Task: estimate the r2SCAN result for a (0001)-oriented film of Mg<sub>2</sub>Sc<sub>3</sub>Pd<sub>4</sub> (about 9 Å thick (on the ordered crystal's own axes), with Zr for the outermost Sc).
Answer: density of states within about 0.2 eV of the Fermi level 0.857 states/eV per atom

Task: estimate the HSE06 result for a (100) slab of tetragonal Mg<sub>4</sub>CuZn (I422, #97) (16.4 Å film) (remark: doubtful).
Answer: density of states within about 0.2 eV of the Fermi level 0.369 states/eV per atom

Q: What does PBEsol give for a (10-10)-oriented film of Sc<sub>3</sub>Pt<sub>2</sub> (about 12 Å thick)?
A: The density of states within about 0.2 eV of the Fermi level is 0.822 states/eV per atom.

Q: What does WC give for the (001) surface of RhSn4 (I41/acd) (5.8 Å film)?
A: The density of states within about 0.2 eV of the Fermi level is 0.546 states/eV per atom.

Task: estimate the r2SCAN result for a (100) slab of tetragonal LaPdSi (I4<sub>1</sub>md, #109) (8.5 Å film).
Answer: density of states within about 0.2 eV of the Fermi level 0.555 states/eV per atom

Q: What does HISS+SOC give for the (11-20) surface of BaSrF2 (R-3m) (6.6 Å film)?
A: The density of states within about 0.2 eV of the Fermi level is 0.263 states/eV per atom.

Q: What does AM05 give for a (11-20) slab of rhombohedral Sc<sub>4</sub>Pt<sub>2</sub>AgZn (R-3m, #166) (4.7 Å film)?
A: The density of states within about 0.2 eV of the Fermi level is 0.888 states/eV per atom.

Task: estimate the r2SCAN result for orthorhombic SrMg<sub>2</sub>Rh (Cmcm, #63).
Answer: density of states within about 0.2 eV of the Fermi level 0.472 states/eV per atom

Task: estimate the BLYP result for a (101) slab of tetragonal Ti<sub>2</sub>Co (I4/mmm, #139) (11.3 Å film).
Answer: density of states within about 0.2 eV of the Fermi level 1.054 states/eV per atom, spin polarisation near the Fermi level 0.20 % and largest spin moment on one atom 0.055 μB

Q: What does r2SCAN give for a (010) slab of orthorhombic ordered NiGe<sub>0.5</sub>Si<sub>0.5</sub> (Pmc2<sub>1</sub>, #26) (16.9 Å film)?
A: The density of states within about 0.2 eV of the Fermi level is 0.407 states/eV per atom.

Task: estimate the HSE06 result for the (11-20) surface of WCuAl (P3112) (8.8 Å film).
Answer: density of states within about 0.2 eV of the Fermi level 0.484 states/eV per atom

Task: estimate the PBEsol result for a (010) slab of orthorhombic Mg<sub>4</sub>La<sub>2</sub>IrRh (Amm2, #38) (10.4 Å film).
Answer: density of states within about 0.2 eV of the Fermi level 0.609 states/eV per atom

Task: estimate the PBEsol result for a (11-20) slab of rhombohedral SnSi<sub>3</sub>CGe<sub>3</sub> (R3m, #160) (7.6 Å film).
Answer: density of states within about 0.2 eV of the Fermi level 0.242 states/eV per atom

Task: estimate the HSE06 result for monoclinic PtNiCu<sub>2</sub>Al<sub>6</sub> (Cm, #8).
Answer: density of states within about 0.2 eV of the Fermi level 0.159 states/eV per atom

Q: What does HSEsol give for a (110)-oriented film of Mg<sub>3</sub>RhCu<sub>2</sub> (about 9 Å thick) (remark: doubtful)?
A: The density of states within about 0.2 eV of the Fermi level is 0.508 states/eV per atom.

Task: estimate the SCAN+rVV10 result for the (001) surface of ZrCrB (P4/nmm) (13.4 Å film).
Answer: density of states within about 0.2 eV of the Fermi level 0.629 states/eV per atom

Task: estimate the HSE06 result for a (110)-oriented film of TiAuZn<sub>2</sub> (about 9 Å thick, with Ag for the outermost Zn).
Answer: density of states within about 0.2 eV of the Fermi level 0.301 states/eV per atom, spin polarisation near the Fermi level -25.21 % and largest spin moment on one atom 1.119 μB

Q: What does HSE06 give for a (11-20) slab of trigonal PdNiAuIn<sub>2</sub> (P3m1, #156) (4.4 Å film)?
A: The density of states within about 0.2 eV of the Fermi level is 0.354 states/eV per atom.

Task: estimate the WC result for a (010) slab of monoclinic CoPdAu<sub>2</sub>Sn<sub>4</sub> (C2/m, #12) (8.3 Å film).
Answer: density of states within about 0.2 eV of the Fermi level 0.696 states/eV per atom

Task: estimate the LDA result for tetragonal HfCoGe<sub>2</sub> (P4/nmm, #129).
Answer: density of states within about 0.2 eV of the Fermi level 0.539 states/eV per atom

Q: What does r2SCAN give for a (100) slab of orthorhombic MoCoNi<sub>2</sub>Si<sub>5</sub> (Imm2, #44) (3.8 Å film)?
A: The density of states within about 0.2 eV of the Fermi level is 0.699 states/eV per atom.

Task: estimate the HISS result for a (010)-oriented film of Ru<sub>3</sub>Ga<sub>2</sub>Al (about 13 Å thick ({110} on the underlying cubic axes)).
Answer: density of states within about 0.2 eV of the Fermi level 0.611 states/eV per atom

Q: What does r2SCAN+D3(BJ)+SOC give for monoclinic SnBiSe<sub>3</sub> (P2<sub>1</sub>/m, #11)?
A: The density of states within about 0.2 eV of the Fermi level is 0.371 states/eV per atom.

Task: estimate the rMS-RPBEl result for tetragonal CaNi<sub>2</sub>Ga<sub>2</sub> (I4/mmm, #139).
Answer: density of states within about 0.2 eV of the Fermi level 0.578 states/eV per atom